- ZnInGaO4 in R3m, P_O center, 1 × 10²⁰ cm⁻³ defects of charge -1 on oxygen sites surrounded by 3 Ga and 1 Zn, ordered structural model, at 300 K within the RTA, phonon scattering by carriers ignored: HSE06 (partly with r2SCAN force constants) + T-matrix and Boltzmann transport (remark: the same calculation in r2SCAN missed its lab check on dopants that give free carriers; the defect's scattering is probably a little low; the real, disordered material conducts heat much less well) frequency up to which the spectral thermal conductivity integrates to 50% of κ_lat 1.3 THz, phonon mean free path at 50% cumulative thermal conductivity 240 nm